crystal	symmetry	system	theory	remark	result
gas-phase reaction MoO2Cl2(NMe3) → MoO2Cl2 + NMe3	-	-	a collision-limit estimate on r²SCAN-D4//PBE0-D3(BJ)	not checked against measurements	log10 of an upper bound on the high-pressure rate constant in s⁻¹ (200 °C) 10.1; log10 of an upper bound on the high-pressure rate constant in s⁻¹ (300 °C) 11.6; log10 of an upper bound on the high-pressure rate constant in s⁻¹ (400 °C) 12.7
gas-phase oxidative addition of SiH<sub>2</sub>Cl<sub>2</sub> to Co(CH<sub>2</sub>CHCH<sub>2</sub>)(CO)<sub>2</sub> to form Co(CH<sub>2</sub>CHCH<sub>2</sub>)(SiH<sub>2</sub>Cl)Cl(CO)<sub>2</sub>	-	-	transition-state theory with Eckart tunneling on ωB97M-V//ωB97X-D3(BJ)	this method missed its lab check on rates; may be far slower at low pressure	log10 of the rate constant in cm³ molecule⁻¹ s⁻¹ (100 °C, high-pressure limit) -23.5; log10 of the rate constant in cm³ molecule⁻¹ s⁻¹ (200 °C, high-pressure limit) -21.9; log10 of the rate constant in cm³ molecule⁻¹ s⁻¹ (300 °C, high-pressure limit) -20.8; log10 of the rate constant in cm³ molecule⁻¹ s⁻¹ (400 °C, high-pressure limit) -20.0
low-cristobalite SiO<sub>2</sub> (101) facet terminated by single silanols at 4.9/nm²	-	Cl atom (in AlCl3HHfO2; bonded to Hf; one of 2 alike) of the adsorbed product of the step Al-O-H* + HfCl4 → Al-O-HfCl3* + HCl (earlier: AlMe3 monomer binds at O-H and loses Me as CH4, then H2O replaces the grafted group's Me with OH, releasing CH4 (twice)), adsorbate coverage of 0.61 per nm²	r²SCAN ΔSCF on r²SCAN+rVV10 geometries	not checked against measurements; the product may have lower forms	core-level Cl 2p3/2 binding-energy shift (relative to Cl bonded to Hf in gaseous HfCl4) -1.80 eV; initial-state part of the Cl 2p3/2 shift (relative to Cl bonded to Hf in gaseous HfCl4) -1.12 eV; final-state (screening) part of the Cl 2p3/2 shift (relative to Cl bonded to Hf in gaseous HfCl4) -0.68 eV
(010) face of orthorhombic NiSi (Pnma, b shortest), initially bare, with iodine adsorbed at an areal density of 7.1 atoms nm⁻²	-	reaction HI(g) → I(surface) + 1/2 H2(g), periodic surface cell, 1.13 nm² in area	r²SCAN+rVV10	not checked against measurements; a rebuilt layer, which a real surface needn't reach; the starting surface has a lower form	mean reaction energy (from zero up to this coverage) -1.53 eV
3R-molybdenum disulphide	-	W interstitial, chemical potentials referenced to the elemental phases	HSE	a lower state may be missing; a hybrid suits this metal reservoir poorly; not checked against measurements	formation energy with Fermi level in mid gap 4.17 eV; most stable charge with Fermi level in mid gap 1 e; formation energy with Fermi level at valence band top (charge +2) 2.89 eV; formation energy with Fermi level at valence band top (charge +1) 3.50 eV; formation energy with Fermi level at valence band top (charge 0) 4.51 eV
reaction intermediate of CuCl + AlH(CH<sub>3</sub>)<sub>2</sub> → CuH + Al(CH<sub>3</sub>)<sub>2</sub>Cl (ligand exchange, gas phase)	-	singlet, both breaking and forming bonds present	ωB97X-D3(BJ)	-	Al-Cl distance (bond that the reaction forms) 2.35 Å; Al-Cl Mayer bond order (bond that the reaction forms) 0.58
C solute at the Σ13(431)[-111] symmetric tilt grain boundary of fcc Cu	-	interstitial, 1.02 solute atoms/nm²	r²SCAN + Landauer transport	this method missed its lab check on pure metals' clean boundaries; the solute changed the boundary's structure; may not be converged	specific resistance added to the clean boundary's 0.116 fΩ m²; specific resistance 0.258 fΩ m²; mean electron reflection probability 23.0 %; Landauer conductance per area 0.8915 ×10¹⁵ S/m²
bare Mo(110)	-	one impact of a neutral 35 eV Ar atom, incident along the normal, on a line that passes 0.87 Å from Mo at the top and 0.84 Å from Mo 2.1 Å below the top, slab at 0 K, at the moment of the greatest force on the projectile	RPBE on r²SCAN geometries	not checked against measurements; one trajectory, not a mean	potential energy (relative to the slab at rest and the projectile far away) 19.89 eV
interstitial Li in amorphous Si<sub>3</sub>N<sub>4</sub>	-	q = +1, ensemble mean over amorphous models, lowest-energy site in each	r²SCAN	this method missed its lab check; a learned potential made the glass; the guest binds to a flaw of the glass in some cells	distance from Li to its nearest atom 1.93 Å
gaseous BF2(NH3)	-	name: amminedifluoroboron	ωB97M-V//ωB97X-D3(BJ)	-	B 2s share of the extra electron's orbital in the fragmented anion 51 %; B 2p share of the extra electron's orbital in the fragmented anion 21 %; F 2p share of the extra electron's orbital in the fragmented anion 11 %; share of the extra electron's orbital in the fragmented anion that lies outside the free atoms' occupied shells 12 %; root-mean-square radius of the extra electron's orbital in the fragmented anion 1.7 Å
reaction SiN(CH<sub>3</sub>)<sub>2</sub>* + H* → HN(CH<sub>3</sub>)<sub>2</sub>* + Si* on Si-terminated tetragonal WSi<sub>2</sub>(112)	-	-	optB88-vdW//rev-vdW-DF2	not checked against measurements	reaction energy (each species adsorbed separately) 0.12 eV
gas-phase oxidative addition of HI to RhCl(CO) to form RhHClI(CO)	-	-	ωB97X-D3(BJ)	-	I-H distance (broken bond, in the product) 2.90 Å; I-H Mayer bond order (broken bond, in the product) 0.00; Rh-I distance (new bond in the product) 2.54 Å; Rh-I Mayer bond order (new bond in the product) 1.03; Rh-H distance (new bond in the product) 1.49 Å; Rh-H Mayer bond order (new bond in the product) 0.90
Al3Hf	I4/mmm	Hf on Al's site paired with one Al vacancy, D022 structure	RPBE + transition-state theory with r²SCAN vibrations	the same calculation in r2SCAN missed its lab check on diffusion in compounds; its lowest form is Hf vacancy plus 2 × Hf on Al's site	log10 of the defect's own diffusion coefficient in cm²/s at 300 °C (along c) -18.0
clean m-HfO<sub>2</sub>(-111)	-	N atom (in C3H10NSi; bonded to H and Si, and to Hf of the surface) of reacted SiMe3(NHSiMe3) (split into C3H9Si (on O) and C3H10NSi (on Hf)), adsorbate coverage of 0.76 per nm²	r²SCAN on r²SCAN+rVV10 geometries	other products may be lower	Bader charge of N (ground state) -1.76 e; Bader charge of N (with the core hole, counting its charge) -1.46 e; adsorbate's gain of Bader electrons with the core hole (which overstates the charge transfer) 0.28
amorphous SiCN:H dielectric whose H atomic fraction is 21% (represented by Si<sub>46</sub>N<sub>32</sub>C<sub>26</sub>H<sub>28</sub>)	-	one NO molecule, at the bottleneck of one simulation cell, centered 1.83 Å from the nearest atom of the unperturbed glass, shortest guest–host contact O···H 1.93 Å	PBE0-D3(BJ) on r²SCAN+rVV10 geometries	not checked against measurements; the glass is a bond-switching model; the search can miss sites where the gas takes an electron or reacts; for the intact gas, which may also react with the glass; the gas reacts beyond the saddle	barrier to permeation (highest point of the easiest path through the glass, relative to the free gas) 1.01 eV; barrier to diffusion (highest point of the easiest path through the glass, relative to the lowest site) 1.32 eV
Σ5 (210)[001] symmetric tilt grain boundary of Cu3Au-type Al<sub>3</sub>Sc with substitutional Ru on Sc sites	-	2.68 solute atoms/nm²	LAK + Landauer transport	the same calculation in r2SCAN missed its lab check on pure metals' clean boundaries; may not be converged	specific resistance added to the clean boundary's 0.43 fΩ m²; specific resistance 1.99 fΩ m²; mean electron reflection probability 53.3 %; Landauer conductance per area 0.2681 ×10¹⁵ S/m²